First-principles data

Within RPBE//r2SCAN+rVV10, the reaction O(surface) + 1/2 S2(g) → S(surface) + 1/2 O2(g) on initially bare tetragonal SrTiO3(001), SrO-ended, after replacing 5.0 O per nm² by S (surface area of 1.21 nm² per cell) (remark: not checked against measurements) is found to have a mean differential reaction energy over the range from zero to this coverage of 1.00 eV.

Within r2SCAN+rVV10, the reaction H(surface) + 1/2 Br2(g) → Br(surface) + 1/2 H2(g) on Ge(110), H-capped at every top Ge atom, with Br in place of 2.2 H per nm² (surface area of 1.36 nm² per cell) (remark: this method missed its lab check on metals) is found to have a mean differential reaction energy over the range from zero to this coverage of -1.43 eV.

The reaction 1/2 Cl2(g) → Cl(surface) on rearranged form of bare β-Si3N4(0001), after adsorbing 4.0 Cl per nm² (1.50 nm² cell) was studied in RPBE//r2SCAN+rVV10 (remark: not checked against measurements; a rebuilt layer, which a real surface needn't reach; its edge-sharing tetrahedra may be unusually reactive), where its mean differential reaction energy over the range from zero to this coverage equals -1.92 eV and its average reaction energy from 2.7 per nm² to this coverage equals -2.37 eV.

Within r2SCAN+rVV10, the reaction HF(g) → F(surface) + 1/2 H2(g) on Ir(100) + 20.4 F/nm² (adsorbed on the bare surface) (surface area of 1.18 nm² per cell) (remark: this method missed its lab check; a rebuilt layer, which a real surface needn't reach) is found to have a mean differential reaction energy over the range from zero to this coverage of 0.38 eV.

The reaction O(surface) + 1/2 S2(g) → S(surface) + 1/2 O2(g) on initially bare rutile TiO2(110), after replacing 0.9 O per nm² by S (surface area of 1.15 nm² per cell) was studied in rev-vdW-DF2//r2SCAN+rVV10 (remark: not checked against measurements; sensitive to the slab's thickness), where its mean differential reaction energy over the range from zero to this coverage equals 2.33 eV.

The reaction HF(g) → HF(surface, split or whole) on GaN(0001) with every outermost Ga singly capped (NH₂:NH₃ = 3:1), after adsorptive uptake of 3.8 HF nm⁻² (surface area of 1.05 nm² per cell) was studied in r2SCAN+rVV10 (remark: not checked against measurements; the polar slab has an unscreened field), where its mean differential reaction energy over the range from zero to this coverage equals -1.45 eV and its average reaction energy from 1.9 per nm² to this coverage equals -1.38 eV.

The reaction O(surface) + 2 HCl(g) → 2 Cl(surface) + H2O(g) on hexagonal La₂O₃(0001), initially bare, with 5.8 O per nm² each replaced by 2 Cl (surface area of 1.20 nm² per cell) was studied in rev-vdW-DF2//r2SCAN+rVV10 (remark: not checked against measurements; a rebuilt layer, which a real surface needn't reach), where its mean differential reaction energy over the range from zero to this coverage equals -2.63 eV and its average reaction energy from 3.3 per nm² to this coverage equals -2.41 eV.

Within r2SCAN+rVV10, the reaction HBr(g) → HBr(surface, split or whole) on 4H-SiC(112̄0) with 7.5 HBr nm⁻² adsorbed on the initially clean surface (surface area of 1.07 nm² per cell) (remark: this method missed its lab check on metals) is found to have a mean differential reaction energy over the range from zero to this coverage of -3.35 eV and an average reaction energy from 3.7 per nm² to this coverage of -3.14 eV.

The reaction O(surface) + H2S(g) → S(surface) + H2O(g) on initially bare α-quartz SiO2(0001), closed by siloxane bridges, after replacing 7.0 O per nm² by S (1.44 nm² cell) was studied in RPBE//r2SCAN+rVV10 (remark: not checked against measurements), where its mean differential reaction energy over the range from zero to this coverage equals 1.06 eV and its average reaction energy from 4.9 per nm² to this coverage equals 1.21 eV.

Within r2SCAN+rVV10, the reaction 1/2 H2(g) → H(surface) on bare GaAs(110) following hydrogen adsorption, 13.3 × 10¹⁴ cm⁻² H added (surface area of 1.35 nm² per cell) (remark: this method missed its lab check on metals; a rebuilt layer, which a real surface needn't reach) is found to have a mean differential reaction energy over the range from zero to this coverage of 0.01 eV and an average reaction energy from 11.8 per nm² to this coverage of 0.29 eV.

Within RPBE//r2SCAN+rVV10, the reaction NH3(g) → N(surface) + 3/2 H2(g) on initially bare Rh(111), after adsorbing 8.0 N per nm² (0.75 nm² cell) (remark: r2SCAN+rVV10 missed its lab check; r2SCAN+rVV10's magnetism here may be an artefact) is found to have a mean differential reaction energy over the range from zero to this coverage of 1.24 eV.

Within r2SCAN+rVV10, the reaction O(surface) + 1/2 S2(g) → S(surface) + 1/2 O2(g) on initially bare rutile SnO2(110), after replacing 0.8 O per nm² by S (surface area of 1.29 nm² per cell) (remark: not checked against measurements; sensitive to the slab's thickness) is found to have a mean differential reaction energy over the range from zero to this coverage of 0.97 eV.

The reaction O(surface) + 1/2 S2(g) → S(surface) + 1/2 O2(g) on initially bare α-Al2O3(1-102), after replacing 8.2 O per nm² by S (1.22 nm² cell) was studied in HSE06//r2SCAN+rVV10 (remark: not checked against measurements; a rebuilt layer, which a real surface needn't reach), where its mean differential reaction energy over the range from zero to this coverage equals 2.30 eV.

The reaction Cl(g) → Cl(surface) on initially bare Si(111), with adatoms and rest atoms (2×2), after adsorbing 2.6 Cl per nm² (1.53 nm² cell) was studied in RPBE//r2SCAN+rVV10 (remark: r2SCAN+rVV10 missed its lab check on metals; a rebuilt layer, which a real surface needn't reach), where its mean differential reaction energy over the range from zero to this coverage equals -3.73 eV.

Within rev-vdW-DF2//r2SCAN+rVV10, the reaction 1/2 Cl2(g) → Cl(surface) on (110) face of W carrying half a monolayer of O adatoms in threefold hollows with 2×1 periodicity, following adsorptive uptake of 14.2 Cl per nm² (surface area of 1.13 nm² per cell) (remark: r2SCAN+rVV10 missed its lab check; a rebuilt layer, which a real surface needn't reach) is found to have a mean differential reaction energy over the range from zero to this coverage of -1.41 eV and an average reaction energy from 10.6 per nm² to this coverage of -0.92 eV.

Within RPBE//r2SCAN+rVV10, the reaction 1/2 H2(g) → H(surface) on Co(0001) + 28.5 H/nm² (adsorbed on the bare surface) (surface area of 0.63 nm² per cell) (remark: r2SCAN+rVV10 missed its lab check; a lower structure may exist; its electronic state is in doubt) is found to have a mean differential reaction energy over the range from zero to this coverage of -0.10 eV and an average reaction energy from 19.0 per nm² to this coverage of 0.31 eV.

Within r2SCAN+rVV10, the reaction 1/2 O2(g) → O(surface) on Nb(110) + 19.6 O/nm² (adsorbed on the bare surface) (surface area of 0.92 nm² per cell) (remark: this method missed its lab check; a rebuilt layer, which a real surface needn't reach) is found to have a mean differential reaction energy over the range from zero to this coverage of -4.84 eV and an average reaction energy from 13.0 per nm² to this coverage of -4.85 eV.

Within r2SCAN+rVV10, the reaction N(surface) + 3/2 F2(g) → 3 F(surface) + 1/2 N2(g) on initially bare NbN(100), after replacing 2.6 N per nm² by 3 F each (surface area of 0.78 nm² per cell) (remark: not checked against measurements) is found to have a mean differential reaction energy over the range from zero to this coverage of -11.24 eV.

The reaction H(g) → H(surface) on Mo(100) + 2.5 H/nm² (adsorbed on the bare surface) (surface area of 0.79 nm² per cell) was studied in rev-vdW-DF2//r2SCAN+rVV10 (remark: r2SCAN+rVV10 missed its lab check; r2SCAN+rVV10's magnetism here may be an artefact), where its mean differential reaction energy over the range from zero to this coverage equals -3.17 eV.

Within r2SCAN+rVV10, the reaction N(surface) + O2(g) → 2 O(surface) + 1/2 N2(g) on initially bare ZrN(100), after replacing 9.5 N per nm² by 2 O each (surface area of 0.84 nm² per cell) (remark: not checked against measurements; a rebuilt layer, which a real surface needn't reach; the slab may be too thin) is found to have a mean differential reaction energy over the range from zero to this coverage of -7.03 eV.

The reaction S(g) → S(surface) on Au(100) + 5.9 S/nm² (adsorbed on the bare surface) (surface area of 1.34 nm² per cell) was studied in r2SCAN+rVV10 (remark: this method missed its lab check; a rebuilt layer, which a real surface needn't reach), where its mean differential reaction energy over the range from zero to this coverage equals -3.70 eV.

The reaction HF(g) → HF(surface, split or whole) on amorphous HfO2 with 6.7 OH per nm², after adsorbing 1.7 HF per nm² (1.20 nm² cell) was studied in HSE06//r2SCAN+rVV10 (remark: not checked against measurements; a rebuilt layer, which a real surface needn't reach; one patch of a glass that a learned potential made), where its average reaction energy from 0.8 per nm² to this coverage equals -1.72 eV.

The reaction H2O(g) → O(surface) + H2(g) on Ag(100) + 12.0 O/nm² (adsorbed on the bare surface) (surface area of 1.33 nm² per cell) was studied in RPBE//r2SCAN+rVV10 (remark: r2SCAN+rVV10 missed its lab check; a rebuilt layer, which a real surface needn't reach), where its mean differential reaction energy over the range from zero to this coverage equals 2.31 eV.

Within rev-vdW-DF2//r2SCAN+rVV10, the reaction Cl(g) → Cl(surface) on bare In₀.₅Ga₀.₅As(110) following chlorine adsorption, 12.3 × 10¹⁴ cm⁻² Cl added (surface area of 1.46 nm² per cell) (remark: r2SCAN+rVV10 missed its lab check on metals; a rebuilt layer, which a real surface needn't reach; the alloy is an ordered stand-in) is found to have a mean differential reaction energy over the range from zero to this coverage of -2.95 eV.